α-cristobalite SiO2(101) with 4.9 single silanols per nm², Cl atom (in Cl2HOV; bonded to V; one of 2 alike) of the adsorbed product of the step O-VCl3* + H2O → O-VCl2(OH)* + HCl (earlier: VCl4 binds at O-H and loses Cl as HCl), coverage 0.61 per nm² by r2SCAN on r2SCAN+rVV10 geometries (remark: the product may have lower forms) => Bader effective charge of chlorine in the ground state -0.50 e, final-state Bader charge of Cl, including the core-hole charge 0.13 e, increase in the adsorbate's Bader electron population with the core hole (an overestimate of the charge transfer) 0.18, spread of the Cl 2p3/2 initial-state shifts across like atoms (highest minus lowest) 0.24 eV